Computed values

With r2SCAN+rVV10 on rev-vdW-DF2 geometries, we obtain for an ordered monolayer of the phosphonic acid C7H9O3P (R-PO(OH)2 → RPO3H* + H*, R = benzyl, H* on a surface anion) on pristine m-ZrO2(-111) (4.51 molecules/nm², 2 per cell) (remark: this kind of calculation missed its lab check; such changes were mostly too negative; a proton has passed between the heads, so the equation gives their average form) a work function change upon coating (vacuum level shift, no band bending) of -0.76 eV.